Simulation summary

HgSiS (Pmn2_1) | PBEsol | lowest optical phonon at the zone centre (negative if imaginary) 35.06 cm⁻¹
Al2PSb (P3m1), uniaxial [11-20] strain of +3% | PBEsol | lowest optical phonon at the zone centre (negative if imaginary) 62.54 cm⁻¹ | mean lattice thermal conductivity at 300 K 25.09 W/(m K) | lattice thermal conductivity across the c axis at 300 K 28.53 W/(m K) | lattice thermal conductivity along the c axis at 300 K 18.21 W/(m K) | mean lattice thermal conductivity at 300 K with a single isotope of each element 25.51 W/(m K)
MgIr3 (Imm2), -2.25% biaxial strain in the (001) plane | PET-OMat-S (machine-learned potential) | lowest optical phonon at the zone centre (negative if imaginary) 114.5 cm⁻¹
MnAg2AuS4 (I-42m) | r2SCAN | lowest optical phonon at the zone centre (negative if imaginary) -44.24 cm⁻¹
SrB2HfO6 (R-3c) | PBEsol | lowest optical phonon at the zone centre (negative if imaginary) 48.07 cm⁻¹ | mean electronic relative permittivity 3.364 | long-wavelength refractive index (mean over directions) 1.834 | birefringence (extraordinary less ordinary index) -0.144
TiV2Ru (F-43m), at 6 GPa | HSE06 | lowest optical phonon at the zone centre (negative if imaginary) 222.4 cm⁻¹
Rb2Li2CaZnSe4 (C222), +1.12% shear, axes [010] and [001] | PBEsol | lowest optical phonon at the zone centre (negative if imaginary) 44.68 cm⁻¹ | mean electronic relative permittivity 4.536 | long-wavelength refractive index (mean over directions) 2.130
MgZnAsI (R-3m) | rVV10 | lowest optical phonon at the zone centre (negative if imaginary) 26.77 cm⁻¹
OsOBr2 (Immm), at the lattice parameters of OsOCl2 | vdW-DF-cx | lowest optical phonon at the zone centre (negative if imaginary) 109.6 cm⁻¹
CsCo2P2 (I4/mmm), uniaxial [001] strain of +1.6% | HSE06 | lowest optical phonon at the zone centre (negative if imaginary) 68.55 cm⁻¹
Mn2CoAl (F-43m), +4.5% shear strain between [110] and [001] | r2SCAN | lowest optical phonon at the zone centre (negative if imaginary) 147.3 cm⁻¹
HfCrSi2C4 (P3m1) | r2SCAN | lowest optical phonon at the zone centre (negative if imaginary) 53.74 cm⁻¹